Computed values

When interstitial H in a-InGaZnO4 at a reduced density of 4.75 g/cm³ (charge -1, H coordinated to Zn at 1.55 Å, nearest-neighbour O of H at 2.78 Å) is calculated with r2SCAN (remark: a learned potential made the glass; this method's wavenumbers just missed their lab check), the highest H vibrational frequency in the harmonic approximation is 1772 cm⁻¹ and the net charge on H by Bader partitioning is -0.40 e.